Simulation summary

With RPBE ΔSCF on r2SCAN+rVV10 geometries, we obtain for a C atom (bonded to 3 H and C; one of 3 alike) of intact adsorbed AlEt3 on NH-terminated TiN(111) (1 ML of NH on the sites of the next N layer) (adsorbed at a surface density of 1.08 × 10¹⁴ per cm²) (remark: its lab check passed, but had no case like this; an idealized termination; the hole is probably overscreened in this small cell) a core-level C 1s binding energy (from the Fermi level, calibrated to one measured line) of 285.04 eV. Calculations on a C atom (bonded to 2 H, N and C; 2.9 Å above the adsorbate-free surface's top heavy atom; one of 4 alike) of intact adsorbed Ta(NtBu)(NEt2)3 on clean (0001) face of Al2O3 in the alpha phase (adsorbed at a surface density of 0.73 × 10¹⁴ per cm²) with PBEsol ΔSCF on r2SCAN+rVV10 geometries (remark: its lab check passed, but had no case like this; partly dissociated, with a bond stretched by over 18%) yield a core-level C 1s binding energy (from the vacuum level of the adsorbate-free surface, calibrated to one measured line) of 290.34 eV. With HSE06 ΔSCF on r2SCAN+rVV10 geometries, we obtain for a C atom (in C6H18AlN3; bonded to 3 H and N; C-N 1.49 Å; one of 2 alike) of reacted Al(NMe2)3 (turned into C6H18AlClN3 (with Cl from the slab, on Si)) on Si(100)-(2×1), with one Cl on each dimer atom (coverage 0.85 per nm²) (remark: its lab check passed, but had no case like this; other products may be lower) a core-level C 1s binding energy (from the vacuum level of the adsorbate-free surface, calibrated to one measured line) of 290.55 eV. Calculations on a C atom (in a molecule with no bond to the surface; bonded to H, 2 C and Ru; one of 5 alike) of intact adsorbed (2,4-dimethylpentadienyl)(ethylcyclopentadienyl)ruthenium on (0001) surface of β-Si3N4 with NH2 and NH coverages of 6.0 and 6.0 nm⁻² (adsorbed at a surface density of 0.67 × 10¹⁴ per cm²) with r2SCAN ΔSCF on r2SCAN+rVV10 geometries (remark: its lab check passed, but had no case like this) yield a core-level C 1s binding energy (from the vacuum level of the adsorbate-free surface, calibrated to one measured line) of 289.32 eV. Calculations on a C atom (bonded to 3 H and C) of intact adsorbed EtSH on amorphous HfO2 with 6.7 F per nm² (coverage 0.84 per nm²) with r2SCAN ΔSCF on r2SCAN+rVV10 geometries (remark: its lab check passed, but had no case like this; one small patch, and a learned potential made the glass; the surface is metastable, as it has a lower form) yield a core-level C 1s binding energy (from the vacuum level of the adsorbate-free surface, calibrated to one measured line) of 290.62 eV. With r2SCAN ΔSCF on r2SCAN+rVV10 geometries, we obtain for a C atom (in C3H9ClSbSiTe; bonded to 3 H and Si; one of 3 alike) of the adsorbed product of the step O-SbCl2* + Te(SiMe3)2 → O-SbCl(Te(SiMe3))* + SiMe3Cl (earlier: SbCl3 binds at O-H and loses Cl as HCl) on α-cristobalite SiO2(101) with 4.9 single silanols per nm² (coverage 0.61 per nm²) (remark: its lab check passed, but had no case like this; the product may have lower forms; less sure, as electrons probably drifted into a level that the hole pulls down) a core-level C 1s binding energy (from the vacuum level of the adsorbate-free surface, calibrated to one measured line) of 289.43 eV. Calculations on a C atom (bonded to 3 H and In, and to Zr of the surface) of intact adsorbed InMe3 on ZrO2(-111) (monoclinic, hydroxylated, bridging OH at 4.5 nm⁻²) (adsorbed at a surface density of 0.75 × 10¹⁴ per cm²) with r2SCAN ΔSCF on r2SCAN+rVV10 geometries (remark: its lab check passed, but had no case like this; a bond of the surface opens) yield a core-level C 1s binding energy (from the vacuum level of the adsorbate-free surface, calibrated to one measured line) of 288.09 eV. With PBEsol ΔSCF on r2SCAN+rVV10 geometries, we obtain for a C atom (in CH3; bonded to 3 H, and to Si of the surface) of reacted AlMe2Cl (split into CH3AlCl (on Ge and Si) and CH3 (on Si)) on bare Si0.5Ge0.5(100), with buckled dimers (p(2×2)) (coverage 0.82 per nm²) (remark: its lab check passed, but had no case like this; one random arrangement of the alloy; other products may be lower) a core-level C 1s binding energy (from the vacuum level of the adsorbate-free surface, calibrated to one measured line) of 288.83 eV. With r2SCAN ΔSCF on r2SCAN+rVV10 geometries, we obtain for a C atom (in C6H18HfN3; bonded to 3 H and N; C-N 1.46 Å; one of 4 alike) of the adsorbed product of the step Hf(NMe2)3* → Hf(NMe2)2* + NMe2* (earlier: Hf(NMe2)4 dissociates at its bond to NMe2) on clean Ge(100)-p(2×2) with buckled dimers (adsorbed at a surface density of 0.78 × 10¹⁴ per cm²) (remark: its lab check passed, but had no case like this; the product may have lower forms) a core-level C 1s binding energy (from the vacuum level of the adsorbate-free surface, calibrated to one measured line) of 291.33 eV.